Simulation summary

We ran r²SCAN+rVV10 on a free-standing (-101) film of 8 cation layers cut from monoclinic (P21/c) HfO2 (with 3 HF taken up on each face per 35 Å² cell) (remark: not checked against measurements) and found that its surface stress along the cell's 5.18 Å edge (positive if tensile) is 1.68 N/m, its surface stress perpendicular to the cell's 5.18 Å edge (positive if tensile) is -0.25 N/m and its magnitude of the shear surface stress along the cell's 5.18 Å edge is 0.00 N/m.
We ran r2SCAN on a Ga atom (bonded to 4 O; 3.91 Å from the defect) at an O vacancy holding two H (charge 0; as two H on metals; the missing O was bonded to 4 In; nearest metals In at 1.9 Å, In at 2.2 Å, In at 2.4 Å, In at 2.4 Å and Ga at 3.4 Å) in amorphous In-Ga-Zn oxide (In:Ga:Zn = 3:1:2) (remark: such values missed their lab check; a learned potential made the glass) and found that its quadrupole coupling C_Q of ⁷¹Ga is 20.2 MHz and its field-gradient asymmetry η is 0.57.
We ran PBEsol on Y at a substitutional site (Y<sub>W</sub>) in W [Im-3m, cubic] (remark: this method missed its lab check) and found that its relaxation volume is 6.2 Å³, its slope of the formation energy with tensile biaxial strain in the (110) plane is -147 meV/% and its slope of the formation energy with tensile strain under uniaxial stress along [100] is -56 meV/%.
When a vacuum-separated HfO<sub>2</sub> (001) slab containing 6 cation layers and constructed from the monoclinic structure (space group P21/c) (2×1 cell, bare, doped with 2 Al for Hf and 1 O vacancy per 53 Å² cell, dopants in the second cation layer) is calculated with r²SCAN+rVV10 (remark: not checked against measurements; the k-mesh can miss a band edge), the ionisation energy (face near the dopants) is 6.78 eV, the ionisation energy (far face) is 6.88 eV, the electron affinity (face near the dopants) is 3.12 eV, the electron affinity (far face) is 3.22 eV and the computed band gap (counting any surface states) is 3.66 eV.
When the gas-phase reaction SiHMe3 + HF → SiMe3F + H2 is calculated with CCSD(T)//PBE0-D3(BJ), the reaction enthalpy at 298 K is -140.9 kJ/mol.
We ran r²SCAN+rVV10//rev-vdW-DF2 on adsorbed BH<sub>2</sub>OC(CH<sub>3</sub>)(CHC(CH<sub>3</sub>)(O)) on Rh(211) (remark: the same calculation in rev-vdW-DF2 missed its lab check on binding energies; some starts fell apart, so it may be short-lived; the slab's lower magnetic state isn't used) and found that its harmonic free energy of adsorption at 10 Pa (200 °C) is -1.92 eV, its harmonic free energy of adsorption at 10 Pa (300 °C) is -1.62 eV and its harmonic free energy of adsorption at 10 Pa (400 °C) is -1.32 eV.
When a Ga atom (bonded to 4 O; 3.22 Å from the defect) at interstitial H (charge -1; as a hydroxyl; nearest metals Zn at 2.5 Å, Zn at 2.6 Å, Ga at 2.7 Å, Zn at 2.8 Å and Ga at 3.2 Å) in a-InGaZnO<sub>4</sub> model prepared by cooling at 3 K/ps is calculated with HSE06 on r²SCAN geometries (remark: such values missed their lab check; a learned potential made the glass; metals trap two of the electrons, and in HSE06 such forms are almost never as stable as charge +1; includes a lasting rearrangement of the glass; the sign means little, as η is near 1), the quadrupole coupling C_Q of ⁷¹Ga is 8.6 MHz.
When the reaction Mo(acac)* + H* → Mo* + Hacac* on Mo(110) (Hacac: acetylacetone (enol), acac: acetylacetonate) is calculated with harmonic transition-state theory on r²SCAN+rVV10//rev-vdW-DF2 (remark: the same calculation in rev-vdW-DF2 missed its lab check on barriers; the barrier may be far too high, as the path may not begin at the reactant's lowest pose; only an estimate, as no saddle converged), the log10 of the forward rate constant in s⁻¹ (200 °C, per site at unit coverages) is -5.0, the log10 of the forward rate constant in s⁻¹ (300 °C, per site at unit coverages) is -2.0, the log10 of the forward rate constant in s⁻¹ (400 °C, per site at unit coverages) is 0.1 and the log10 of the backward rate constant in s⁻¹ (300 °C, per site at unit coverages) is 8.8.
We ran rev-vdW-DF2 on TiCpCl adsorbed on N/Ti-terminated TiN(100) (remark: this method missed its lab check) and found that its formation energy (against Ti(s), CH4(g), HCl(g) and H2(g)) is 2.25 eV.
When the reaction O-H* + SiH3(NSi2H6) → O-SiH2(NSi2H6)* + H2 (first ligand exchange) on α-cristobalite SiO<sub>2</sub>(101) with a single-silanol density of 4.9 nm⁻² (computational cell spanning 1.63 nm^2) is calculated with r²SCAN+rVV10 (remark: charges from the smooth valence density), the Bader charge of the reacting O atom at the transition state is -1.55 e and the Bader charge of the reacting Si atom at the transition state is 2.84 e.
We ran transition-state theory on HSE06-D3(BJ)//r²SCAN+rVV10 on the reaction [C5H13O2Si]* + HfCl4 → Cl* + [C5H13O2Si]HfCl3* at a full inhibitor layer of trimethoxy(propyl)silane (bound by Si(nPr)(OMe)3 + H* → SiC5H13O2* + CH4O; 2.3 per nm²), less one molecule per cell, on hydroxylated m-ZrO<sub>2</sub>(-111) slab carrying 4.5 bridging OH per nm² (A = 1.33 nm², P = 10 Pa) (remark: not checked against measurements; other bonds change too; the product can fall back, so it assumes a further step that takes 1 s; with estimated vibrations) and found that its log10 of the net rate per site in s⁻¹, ignoring competing reactions (150 °C) is -28.3, its log10 of the net rate per site in s⁻¹, ignoring competing reactions (250 °C) is -21.3 and its log10 of the net rate per site in s⁻¹, ignoring competing reactions (350 °C) is -17.8.
We ran rev-vdW-DF2//r²SCAN+rVV10 on the reaction Ru(tmm)(CO)2* + H2 → Ru(tmm)(CO)(H2)* + CO on AlN(0001), with NH2 on three in four of the top Al atoms and NH3 on the rest, carrying the product of Ru(tmm)(CO)3 → Ru(tmm)(CO)2* + CO (1.00 nm² periodic slab model) (remark: not checked against measurements; the adsorbed and transition states count from slightly different forms of the surface; the polar slab has an unscreened field; the precursor's own reaction is doubtful; the reference surface relaxed to a lower form) and found that its activation barrier (from the adsorbed state) is 2.14 eV.